Simulation summary

r2SCAN gives Ag2Ga5Al4 (C2/m) a ρ_calc of 5.79 g/cm³.